We ran r2SCAN on r2SCAN+rVV10 geometries on a free-standing (010) film of 6 cation layers cut from polar orthorhombic (Pca21) Hf0.5Zr0.5O2 (polar axis c, Hf and Zr in alternate planes, 2×1 cell, bare, doped with 2 N for O and 1 O vacancy per 53 Å² cell, dopants in the outermost cation layer) (remark: not checked against measurements) and found that its solution energy (taking up NH3 and giving off H2O) is 2.662 eV per N and its change on doping in the vacuum-level step (face near the dopants minus far face) is -0.67 eV. When a vacuum-separated HfO2 (001) slab containing 6 cation planes and constructed from the antipolar orthorhombic structure (space group Pbca) (indexed on a 10.0 × 5.2 × 5.0 Å cell, bare, doped with 2 N for O and 1 O vacancy per 52 Å² cell, dopants in the second cation layer) is calculated with LDA on r2SCAN+rVV10 geometries (remark: not checked against measurements; includes a move of the O vacancy to the surface), the solution energy (taking up NH3 and giving off H2O) is 2.592 eV per N and the change on doping in the vacuum-level step (face near the dopants minus far face) is -0.09 eV. We ran r2SCAN on r2SCAN+rVV10 geometries on a vacuum-separated ZrO2 (001) slab containing 6 cation planes and constructed from the non-centrosymmetric orthorhombic structure (space group Pca2_1) (polar axis c, 1×2 cell, with 2 × (OH⁻ added on the positive face and H⁺ added on the negative face), doped with 1 N for O and 1 F for O per 53 Å² cell, dopants in the middle layers) (remark: not checked against measurements) and found that its solution energy (taking up HF and NH3 and giving off H2O) is 1.647 eV per N.